Simulation summary

La1 Pt1 Si2 in Cmcm, No. 63 / DFT (r2SCAN) / density of states within about 0.2 eV of the Fermi energy: 0.437 states/eV per atom
Be3CdHg3S7 in R3m, -1% uniaxial strain along [0001] / hybrid DFT (HSE06) / calculated band-gap energy: 1.31 eV
As3 B5 P1 Sb1 in R3m, No. 160, (0001) plane strained biaxially by -0.5% / DFT (PBEsol) / effective mass of electrons: 0.31 m₀
Co5 Ni7 in Cmmm, No. 65 / DFT (r2SCAN) / magnetic moment: 1.18 μB/atom